Calculated properties

| Formula | Symmetry | System | Method | Electron affinity [eV] |
|---|---|---|---|---|
| NiNbO4(001) surface | #13 | 7.5 Å film | DFT (PBEsol) | 6.63 |